DFT results

| Compound | Symmetry | Functional | Result |
|---|---|---|---|
| LiInSeS | I2_12_12_1, orthorhombic | SevenNet-l3i5 (machine-learned potential) | G_Hill 15.43 GPa; polycrystalline Young's modulus (Hill) 39.89 GPa; VRH Poisson's ratio 0.293; polycrystalline P-wave velocity 3.708 km/s; aggregate shear-wave velocity VS 2.007 km/s; elastic Debye temperature θD 227.4 K |
| Sr2AuSb | P4/mmm, tetragonal | PET-OMat-S (machine-learned potential) | G_Hill 20.03 GPa; polycrystalline Young's modulus (Hill) 50.63 GPa; C11 61.50 GPa; C12 23.98 GPa; C13 23.12 GPa; C33 58.05 GPa |
| MgYCuP2 | P3m1, trigonal | PET-MAD-S 1.6 (machine-learned potential) | G_Hill 49.11 GPa; polycrystalline Young's modulus (Hill) 120.9 GPa; C11 163.9 GPa; C12 43.59 GPa; C13 45.26 GPa; C33 97.91 GPa |
| Zn2TiPbO6 | R3 | SevenNet-l3i5+D3(BJ) (machine-learned potential) | G_Hill 56.75 GPa; polycrystalline Young's modulus (Hill) 152.6 GPa; C11 266.7 GPa; C12 143.8 GPa; C13 112.4 GPa; C33 215.2 GPa |
| Rb5CuSb2 | R-3m | PET-OMat-S+D3(BJ) (machine-learned potential) | G_Hill 6.74 GPa; polycrystalline Young's modulus (Hill) 17.62 GPa; C11 30.04 GPa; C12 12.95 GPa; C13 3.55 GPa; C33 37.25 GPa |
| ordered Mg0.125Cd0.5Hg0.375S | P3m1, trigonal | PET-MAD-S 1.6+D3(BJ) (machine-learned potential) | G_Hill 13.72 GPa; polycrystalline Young's modulus (Hill) 38.25 GPa; C11 79.86 GPa; C12 54.34 GPa; C13 45.35 GPa; C33 91.54 GPa |
| Zr2AgAl | P4/mmm, tetragonal | PET-OMAD-S (machine-learned potential) | G_Hill 45.36 GPa; polycrystalline Young's modulus (Hill) 118.4 GPa; C11 134.7 GPa; C12 82.32 GPa; C13 83.23 GPa; C33 145.2 GPa |
| ordered AlP0.5As0.25Sb0.25 | Pmm2, orthorhombic | GFN1-xTB (tight binding) | G_Hill 28.50 GPa; polycrystalline Young's modulus (Hill) 75.30 GPa; VRH Poisson's ratio 0.321; calculated Vickers hardness (empirical relation) 4.304 GPa; polycrystalline P-wave velocity 5.615 km/s; aggregate shear-wave velocity VS 2.884 km/s |